Ag12Sn2BiSb (space group I4/mmm, no. 139) by LDA (VWN) -> density of states N(E) averaged over approximately E_F ± 0.4 eV 0.287 states/eV per atom
ordered Cd0.75Zn0.25Se0.625Te0.375 (space group P3m1, no. 156), Sb_Se (site 2 of 5), 1 in 15 by mBEEF (remark: doubtful: the moment doesn't fit the electron count, so bands are partly filled on this k-mesh) -> total spin magnetic moment of the cell 0.555 μB, maximum site-projected spin moment 0.085 μB
Mg2AgInSe4 (010) surface (space group Cm, no. 8), 8.5 Å film by r2SCAN+rVV10 -> electron affinity (EA) 4.13 eV
TaWMo (110) surface (space group I4mm, no. 107), 13.5 Å film by MS-PBEl -> density of states N(E) averaged over approximately E_F ± 0.2 eV 0.615 states/eV per atom